Compound  System  Method  Remark  Defect segregation energy with respect to bulk IrAl (negative = bound) [eV]
diffusion of the interstitial C along the coincidence interface of IrAl(110) with O-terminated α-quartz SiO2(0001)  matched at 10:6 surface cells, rotated by 0°, SiO2 strained by 1.4% and -0.6%  GGA-PBEsol  the same calculation in r2SCAN missed its lab check; an idealized interface  -4.61